| Formula | Space group | Case | Method | Energy relative to the R3m (form 1) structure [meV/atom] |
|---|---|---|---|---|
| zinc-blende CdS | - | - | PET-OMat-S (machine-learned potential) | 0.63 |
| 15R-ZnS | R3m, rhombohedral | initial space group R3m, form 2 | DFT (PBEsol) | -0.50 |